{"compound": "silicon", "system": "defect pair of a substitutional gold dopant and a substitutional nitrogen dopant (Au_Si–N_Si), charge +1, spin 1/2, about C1 symmetry, nucleus: Si with 3 Si at 2.33 to 2.36 Å and 1 Au at 2.42 Å, with the most spin", "method": "DD-PBE0 on HSE06 geometries", "net spin on the atom (in its Voronoi cell) [electrons]": 0.181}